Simulation summary

We ran PET-MAD-S 1.6 (machine-learned potential) on CuPtCaSr (space group F-43m) and found that its G_VRH is 21.21 GPa, its modulus of elasticity (Hill average) is 55.44 GPa, its elastic tensor component C11 is 77.32 GPa, its elastic tensor component C12 is 33.09 GPa, its elastic tensor component C44 is 20.63 GPa and its ν_H is 0.307.

We ran DFT (PBEsol) on vanadium diphosphide (space group C2/m) (-1.6% uniaxial deformation along [001]) (remark: without LO-TO splitting) and found that its top zone-centre optical mode is 470 cm-1.